the gas-phase reaction In(OiPr) → In(OH) + propene by transition-state theory on r2SCAN-D4//PBE0-D3(BJ) (remark: not checked against measurements) => log10 of the high-pressure rate constant in s⁻¹ (200 °C) -14.2, log10 of the high-pressure rate constant in s⁻¹ (300 °C) -9.3, log10 of the high-pressure rate constant in s⁻¹ (400 °C) -5.9
gas-phase reaction Ti(OiPr)4 → TiH(OiPr)3 + Me2CO by transition-state theory on PBE0-D3(BJ) (remark: not checked against measurements; the saddle lies below the separated products) => log10 of the high-pressure rate constant in s⁻¹ (200 °C) -8.4, log10 of the high-pressure rate constant in s⁻¹ (300 °C) -4.5, log10 of the high-pressure rate constant in s⁻¹ (400 °C) -1.7
gas-phase reaction Sb(OEt)3 → Sb(OH)(OEt)2 + C2H4 by transition-state theory on ωB97M-V//PBE0-D3(BJ) (remark: not checked against measurements) => log10 of the high-pressure rate constant in s⁻¹ (200 °C) -15.1, log10 of the high-pressure rate constant in s⁻¹ (300 °C) -10.1, log10 of the high-pressure rate constant in s⁻¹ (400 °C) -6.6
gas-phase reaction Hf(NHMe)(OMe)3 → HfH(OMe)3 + HN=CH2 by transition-state theory on ωB97M-V//PBE0-D3(BJ) (remark: not checked against measurements; the saddle lies below the separated products) => log10 of the high-pressure rate constant in s⁻¹ (200 °C) -7.7, log10 of the high-pressure rate constant in s⁻¹ (300 °C) -4.2, log10 of the high-pressure rate constant in s⁻¹ (400 °C) -1.6
gas-phase reaction GeH3(OiPr) → GeH2 + iPrOH by transition-state theory on r2SCAN-D4//PBE0-D3(BJ) (remark: not checked against measurements) => log10 of the high-pressure rate constant in s⁻¹ (200 °C) -10.4, log10 of the high-pressure rate constant in s⁻¹ (300 °C) -6.3, log10 of the high-pressure rate constant in s⁻¹ (400 °C) -3.3
gas-phase reaction Ga(OEt) → Ga(OH) + C2H4 by transition-state theory on ωB97M-V//PBE0-D3(BJ) (remark: not checked against measurements) => log10 of the high-pressure rate constant in s⁻¹ (200 °C) -16.2, log10 of the high-pressure rate constant in s⁻¹ (300 °C) -10.9, log10 of the high-pressure rate constant in s⁻¹ (400 °C) -7.2
gas-phase reaction ZnH2 → Zn + H2 by transition-state theory on r2SCAN-D4//PBE0-D3(BJ) (remark: not checked against measurements) => log10 of the high-pressure rate constant in s⁻¹ (200 °C) -19.4, log10 of the high-pressure rate constant in s⁻¹ (300 °C) -13.5, log10 of the high-pressure rate constant in s⁻¹ (400 °C) -9.3
gas-phase reaction Hf(NMe2)3(OEt) → Hf(NMe2)3(OH) + C2H4 by transition-state theory on CCSD(T)//PBE0-D3(BJ) (remark: not checked against measurements) => log10 of the high-pressure rate constant in s⁻¹ (200 °C) -18.3, log10 of the high-pressure rate constant in s⁻¹ (300 °C) -12.7, log10 of the high-pressure rate constant in s⁻¹ (400 °C) -8.8
gas-phase reaction SiH3(iBu) → SiH4 + Me2C=CH2 by transition-state theory on ωB97M(2)//PBE0-D3(BJ) (remark: not checked against measurements) => log10 of the high-pressure rate constant in s⁻¹ (200 °C) -21.5, log10 of the high-pressure rate constant in s⁻¹ (300 °C) -15.6, log10 of the high-pressure rate constant in s⁻¹ (400 °C) -11.4
gas-phase reaction SeH(NEtMe) → SeH(NHMe) + C2H4 by transition-state theory on CCSD(T)//PBE0-D3(BJ) (remark: not checked against measurements) => log10 of the high-pressure rate constant in s⁻¹ (200 °C) -16.5, log10 of the high-pressure rate constant in s⁻¹ (300 °C) -11.2, log10 of the high-pressure rate constant in s⁻¹ (400 °C) -7.5
gas-phase reaction BEt3 → BHEt2 + C2H4 by transition-state theory on r2SCAN-D4//ωB97M-V (remark: not checked against measurements; the saddle lies below the separated products) => log10 of the high-pressure rate constant in s⁻¹ (200 °C) -2.6, log10 of the high-pressure rate constant in s⁻¹ (300 °C) 0.1, log10 of the high-pressure rate constant in s⁻¹ (400 °C) 2.0
the gas-phase reaction P(nPr)3 → PH(nPr)2 + propene by transition-state theory on ωB97M(2)//PBE0-D3(BJ) (remark: not checked against measurements) => log10 of the high-pressure rate constant in s⁻¹ (200 °C) -20.1, log10 of the high-pressure rate constant in s⁻¹ (300 °C) -14.1, log10 of the high-pressure rate constant in s⁻¹ (400 °C) -9.9